Simulation summary

Formula	System	Method	Remark	Result
elementary step CH3CHCH* + * → CH3CCH* + H* on TaSi2(10-12) with Si termination	-	r2SCAN+rVV10//rev-vdW-DF2	the same calculation in rev-vdW-DF2 missed its lab check	ETS − EIS, with the adsorbed reactant as initial state 0.73 eV
reaction Ru(Me-amd)2* → Ru(Me-amd)* + Me-amd* on Al-terminated RuAl(100)	Me-amd: N,N'-dimethylacetamidinate	optB88-vdW//rev-vdW-DF2	the same calculation in rev-vdW-DF2 missed its lab check; the saddle has no imaginary mode on a rigid slab; the saddle is mainly another motion than the bond's breaking	ETS − EIS, with the adsorbed reactant as initial state 1.24 eV
decomposition of H2O* to OH* + H* over silicon-terminated tetragonal MoSi2(112) with preadsorbed oxygen (7.3 atoms/nm²)	1.24 nm² surface supercell	optB88-vdW//rev-vdW-DF2	the same calculation in rev-vdW-DF2 missed its lab check on clean surfaces' barriers; the surface itself rearranges; the layer rearranges into a lower form than its reference; the layer has a lower arrangement that the search missed; the barrier may be too high, as the path starts above the reactants' lowest state; counts from the reactant's rearranged layer; the top may be too high, as its layer is in a higher form than the reactant's; may include a further rebuilding of the surface	ETS − EIS, with the adsorbed reactant as initial state 0.77 eV; Ea,rev (from separately adsorbed products) 2.02 eV
AlH(CH3)Cl* dissociation to Al(CH3)Cl* + H* on the RhAl(110) surface exposing both Al and Rh	-	optB88-vdW//rev-vdW-DF2	the same calculation in rev-vdW-DF2 missed its lab check	ETS − EIS, with the adsorbed reactant as initial state 0.05 eV; apparent activation energy relative to the gas-phase reactant -2.52 eV